Computed values

| Formula | Symmetry | Method | Intraband plasma frequency [eV] | Root mean square (RMS) electron velocity on the Fermi surface [×10⁵ m/s] | Figure of merit ρ_0λ [×10⁻¹⁶ Ω m²] | Minimum plasma energy ħω_p [eV] | Largest principal plasma frequency [eV] | Best-axis ρλ [×10⁻¹⁶ Ω m²] |
|---|---|---|---|---|---|---|---|---|
| Zn₅AuTi₆ | Cmmm, orthorhombic | r2SCAN | 3.87 | 4.22 | 14.6 | 2.67 | 4.82 | 9.32 |